{"compound": "bare (010) surface of NiSi (space group Pnma, b < a and b < c)", "system": "surface Si atom (bonded to 4 Ni and Si, and to Ta of the adsorbate; 0.1 Å above the adsorbate-free surface's top heavy atom) beside reacted TaF5 (split into F4Ta (on Si) and F (on Si)), coverage = 0.89/nm2", "method": "RPBE ΔSCF on r2SCAN+rVV10 geometries", "remark": "its lab check passed, but had no case like this; the thin slab distorts; the surface is metastable, as it has a lower form; other products may be lower", "Si 2p3/2 core-level binding energy relative to EF (calibrated against one experimental peak) [eV]": 98.98, "ΔBE(Si 2p3/2) vs. the substrate peak [eV]": -0.70}
{"compound": "bare CoSi2(111), ending in a Si-Co-Si trilayer", "system": "surface Si atom (bonded to 3 Co and Si, and to Br and Ti of the adsorbate; level with the adsorbate-free surface's top heavy atom) beside reacted TiBr4 (split into Br3Ti (on Co and Si) and Br (on Co and Si)), coverage 0.91 per nm²", "method": "r2SCAN ΔSCF on r2SCAN+rVV10 geometries", "remark": "its lab check passed, but had no case like this; other products may be lower", "Si 2p3/2 core-level binding energy relative to EF (calibrated against one experimental peak) [eV]": 99.51, "ΔBE(Si 2p3/2) vs. the substrate peak [eV]": 0.12, "ΔBE_initial(Si 2p3/2) vs. substrate peak [eV]": 0.18, "screening component of the substrate-referenced silicon 2p3/2 binding-energy shift [eV]": -0.06}
{"compound": "bare W(110)", "system": "Si atom (bonded to H, and to 3 W of the surface) of intact adsorbed SiH4, coverage 0.88 per nm²", "method": "RPBE ΔSCF on r2SCAN+rVV10 geometries", "remark": "its lab check passed, but had no case like this; partly dissociated, with a bond stretched by over 18%; at best metastable, as a reacted form is lower", "Si 2p3/2 core-level binding energy relative to EF (calibrated against one experimental peak) [eV]": 100.21}
{"compound": "fluorinated monoclinic ZrO2(001), with 7.5 bridging F per nm²", "system": "Si atom (in C3H9Si; bonded to 3 C, and to O of the surface) of reacted SiMe3Cl (split into C3H9Si (on O) and Cl (on Zr)), coverage 0.93 per nm²", "method": "PBEsol ΔSCF on r2SCAN+rVV10 geometries", "remark": "its lab check passed, but had no case like this; other products may be lower", "Si 2p3/2 BE (vs. E_vac of the adsorbate-free surface, one-point calibration to experiment) [eV]": 106.17}
{"compound": "clean (110) surface of GaAs", "system": "Si atom (in Cl3Si; bonded to 3 Cl, and to Ga of the surface) of the adsorbed product of the step Si2Cl6 → SiCl3* + SiCl3* (SiCl3 = trichlorosilyl), coverage = 0.74/nm2", "method": "HSE06 ΔSCF on r2SCAN+rVV10 geometries", "remark": "its lab check passed, but had no case like this; the product may have lower forms", "Si 2p3/2 BE (vs. E_vac of the adsorbate-free surface, one-point calibration to experiment) [eV]": 106.99}
{"compound": "clean Si(100)-p(2×2) with buckled dimers", "system": "surface Si atom (bonded to 3 Si, and to Hf of the adsorbate; 0.1 Å below the adsorbate-free surface's top heavy atom; one of 2 alike) beside intact adsorbed Hf(NEtMe)4, coverage = 0.42/nm2", "method": "r2SCAN ΔSCF on r2SCAN+rVV10 geometries", "remark": "its lab check passed, but had no case like this", "Si 2p3/2 BE (vs. E_vac of the adsorbate-free surface, one-point calibration to experiment) [eV]": 103.42, "ΔBE(Si 2p3/2) vs. the substrate peak [eV]": -0.82, "ΔBE_initial(Si 2p3/2) vs. substrate peak [eV]": -0.81, "screening component of the substrate-referenced silicon 2p3/2 binding-energy shift [eV]": -0.01}
{"compound": "bare, unpassivated (001) surface of the C54 polymorph of TiSi2", "system": "surface Si atom (bonded to 2 Si and 4 Ti, and to C of the adsorbate; 0.1 Å above the adsorbate-free surface's top heavy atom; one of 2 alike) beside intact adsorbed C2H2, coverage = 0.64/nm2", "method": "RPBE ΔSCF on r2SCAN+rVV10 geometries", "remark": "its lab check passed, but had no case like this; the thin slab distorts; the surface is metastable, as it has a lower form", "Si 2p3/2 core-level binding energy relative to EF (calibrated against one experimental peak) [eV]": 99.19, "ΔBE(Si 2p3/2) vs. the substrate peak [eV]": 0.12}
{"compound": "beta-Si3N4 (10-10) (clean surface)", "system": "surface Si atom (bonded to 3 N, and to N of the adsorbate; 0.2 Å above the adsorbate-free surface's top heavy atom) beside intact adsorbed NH3, coverage = 0.76/nm2", "method": "r2SCAN ΔSCF on r2SCAN+rVV10 geometries", "remark": "its lab check passed, but had no case like this", "Si 2p3/2 BE (vs. E_vac of the adsorbate-free surface, one-point calibration to experiment) [eV]": 108.30, "ΔBE(Si 2p3/2) vs. the substrate peak [eV]": 0.92, "ΔBE_initial(Si 2p3/2) vs. substrate peak [eV]": 0.68, "screening component of the substrate-referenced silicon 2p3/2 binding-energy shift [eV]": 0.24}